Computed values

Crystal	Space group	Case	Functional	Conduction-band effective mass [mₑ]
NaNCO	R3m	+1.5% biaxial strain parallel to (0001), zero out-of-plane strain	DFT (LDA)	0.65